fluorinated ZnO(10-10) (wurtzite) with F at 11.9 per nm², Cl atom (bonded to Si, and to Zn of the surface) of intact adsorbed SiMe3Cl, coverage 0.75 × 10¹⁴ cm⁻² by r²SCAN+rVV10 (remark: the surface is metastable, as it has a lower form; at best metastable, as a reacted form is lower; a bond of the surface opens) -> length of the Cl–Si bond 2.17 angstrom, adsorbate–substrate bond distance d(Cl–Zn) 2.38 angstrom, height relative to the topmost heavy atom of the surface before adsorption 2.1 angstrom
H/Si(100)-(2×1) (1 ML, one H per dimer atom), Cl atom (bonded to Si of the surface) of adsorbed atomic Cl, coverage 0.85 × 10¹⁴ cm⁻² by r²SCAN+rVV10 (remark: a bond of the surface opens) -> adsorbate–substrate bond distance d(Cl–Si) 2.08 angstrom, height relative to the topmost heavy atom of the surface before adsorption 1.9 angstrom